Task: estimate the N12 result for Zr3MoSe6 (R-3).
Answer: volume 20.9 Å³ per atom

Q: What does r²SCAN give for Co5Pd (P-3m1)?
A: The density is 9.530 g/cm³, the mean distance to the nearest neighbour is 2.478 Å, the lattice constant a is 2.554 Å, the lattice constant c is 12.37 Å and the mean distance from the Co site to its 12 nearest neighbours is 2.533 Å.

Task: estimate the PET-MAD-S 1.6 (machine-learned potential) result for ordered Nb2WSi1.5Ge0.5 (Immm).
Answer: formation energy -0.46 eV per atom

Q: What does GGA-PBEsol give for BiTeS (C2/m) (-2% (001) biaxial strain)?
A: The energy relative to the unstrained cell is 5.705 meV/atom and the mean in-plane stress, positive in tension is -1.621 GPa.

Task: estimate the GGA-PBEsol result for Pb3CdSeTe3 (Cm) (+2% (001) biaxial strain).
Answer: energy relative to the unstrained cell 5.864 meV/atom and mean in-plane stress, positive in tension 1.521 GPa

Q: What does r²SCAN give for Au3Mg4 (I4/mmm) (+3.6% (110) biaxial strain)?
A: The density of states within about 0.2 eV of the Fermi level is 0.301 states/eV per atom, the energy relative to the unstrained cell is 21.22 meV/atom and the mean in-plane stress, positive in tension is 4.625 GPa.

Q: What does MACE-MPA-0 (machine-learned potential) give for PtAuS2 (P2/m)?
A: The shear modulus (Hill average) is 18.22 GPa, the Young's modulus (Hill average) is 50.67 GPa, the Poisson's ratio (Hill average) is 0.391, the longitudinal speed of sound in a polycrystal is 3.282 km/s, the transverse speed of sound in a polycrystal is 1.390 km/s and the elastic Debye temperature is 172.1 K.

Q: What does BEEF-vdW give for La4PTe2Se (P2/m)?
A: The density of states within about 0.2 eV of the Fermi level is 0.533 states/eV per atom.

Q: What does HISS give for Fe3Pt12Al (P4/mmm) (remark: not the ground state)?
A: The calculated band gap is 0.00 eV.

Task: estimate the GGA-PBEsol result for Co2AuCu2In (P3m1) (under 8 GPa).
Answer: density of states within about 0.2 eV of the Fermi level 1.006 states/eV per atom, spin polarisation near the Fermi level -58.16 % and largest spin moment on one atom 1.060 μB

Task: estimate the GGA-PBEsol result for CaAg2S2 (P-3m1).
Answer: hole mass (harmonic mean over directions) 0.357 m_e, shear modulus (Hill average) 30.24 GPa, Young's modulus (Hill average) 79.41 GPa, elastic constant C11 113.9 GPa and elastic constant C12 54.87 GPa

Q: What does HSE give for ordered Sr0.5Ca1.5IrAgN (Pmma)?
A: The calculated band gap is 0.00 eV.

Task: estimate the GGA-PBEsol result for ordered Mg0.5Zn0.5In2Se4 (R3m).
Answer: formation energy -0.59 eV per atom

Task: estimate the rev-vdW-DF2 result for SnPb3O6 (R3).
Answer: lowest optical phonon at the zone centre (negative if imaginary) 80.09 cm⁻¹

Q: What does GGA-PBEsol give for ordered Cd0.125Zn0.875O (P3m1)?
A: The formation energy is -1.42 eV per atom.

Task: estimate the GGA-PBEsol result for CdH2 (P42/mnm).
Answer: volume 11.4 Å³ per atom